| compound | case | functional | remark | result |
|---|---|---|---|---|
| surface reaction HCOOH_ads → HCO_ads + OH_ads over Ru(0001) | - | harmonic transition-state theory on RPBE//rev-vdW-DF2 | - | log10 k_f(200 °C) in s⁻¹ 6.5; log10 k_f(300 °C) in s⁻¹ 7.4; log10 k_f(400 °C) in s⁻¹ 8.1; log10 of the backward rate constant in site⁻¹ s⁻¹ at 300 °C and unit coverages 6.9; log10 of the reaction probability per gas-surface collision at 300 °C -7.7 |
| H-covered Si(001)-2×1 | reaction GaCH3(g) + H* → GaH(CH3)* (insertion in a surface bond) at a surface Si atom, 2.36 nm² cell | transition-state theory on HSE06-D3(BJ)//r2SCAN+rVV10 | not checked against measurements | lg(k/s⁻¹) for passage over the barrier from the adsorbed state at 800 °C 7.5; lg(k/s⁻¹) for passage over the barrier from the adsorbed state at 1000 °C 8.2 |
| (2,4-dimethylpentadienyl)(ethylcyclopentadienyl)ruthenium adsorbed on diamond(100)-(2×1), with one H on each dimer atom | coverage 0.99 per nm², intact | r2SCAN+rVV10 | - | Bader charge on the adsorbate (net, positive for electron loss) -0.01 e; VL shift upon adsorption -0.39 eV |
| a-InZnO (In:Zn = 1:5) | O atom (bonded to 1 In and 3 Zn; 3.80 Å from the defect) at interstitial H (charge +1; as a hydroxyl; nearest metals Zn at 2.3 Å, Zn at 2.4 Å, Zn at 2.4 Å, Zn at 2.5 Å and Zn at 2.9 Å) | LAK on r2SCAN geometries | such values missed their lab check; a learned potential made the glass; includes a lasting rearrangement of the glass | oxygen-17 quadrupolar coupling C_Q -1.44 MHz |